Calculated properties

crystal & symmetry & system & functional & remark & result \\
\hline
CuAlGeS4 & I-4, tetragonal & - & r2SCAN & - & κ_lat along the a axis at room temperature from the phonon Boltzmann equation in r2SCAN 8.49 W m⁻¹ K⁻¹; component of the lattice thermal conductivity tensor along b at room temperature (DFT-r2SCAN, BTE) 8.49 W m⁻¹ K⁻¹; lattice thermal conductivity κL in the c direction at room temperature from the phonon BTE with the r2SCAN functional 11.18 W m⁻¹ K⁻¹; mean free path above which phonons carry half of the heat at room temperature (Boltzmann transport, r²SCAN) 141.1 nm; average lattice thermal conductivity κL at room temperature without isotope scattering (Boltzmann transport equation, r2SCAN) 9.49 W m⁻¹ K⁻¹; r2SCAN BTE 4ph share of heat-carrying phonon scattering at room temperature 11.2 % \\
TaW3 & Immm & - & r2SCAN+rVV10 & - & formation energy -0.09 eV atom⁻¹ \\
YCu3Cr4O12 & Im-3 & - & r2SCAN+U & without scattering by electrons or spins & BTE-calculated LTC along the a axis at room temperature using r2SCAN+U 7.69 W m⁻¹ K⁻¹; b-axis κL at room temperature from the phonon BTE with r2SCAN+U 7.69 W m⁻¹ K⁻¹; r²SCAN+U Boltzmann transport lattice thermal conductivity κ_lat along [001] at room temperature 7.69 W m⁻¹ K⁻¹; largest principal value of the r2SCAN+U BTE lattice thermal conductivity tensor at room temperature 7.69 W m⁻¹ K⁻¹; κl,avg (300 K, isotopically pure, BTE, r²SCAN+U) 7.77 W m⁻¹ K⁻¹ \\
vanadium germanide (V5Ge) & Cmmm, orthorhombic & - & r2SCAN & - & shear elastic modulus 75 GPa; elastic modulus 199 GPa \\
intermetallic Hf3Co8Zn & R3m, rhombohedral & - & r2SCAN & - & volume 13.2 Å3/atom \\
CaPb3Se4 & Pm-3m & - & r2SCAN+rVV10 & - & volume 28.3 Å3/atom \\
mercury niobium oxide (Hg2Nb2O7) & Fd-3m, cubic & (110) surface & r2SCAN & - & surface energy σ 1.59 J m⁻² \\
Sc3Zr2In3 & P63/mcm & (11-22) surface & r2SCAN & - & workfunction 3.67 eV \\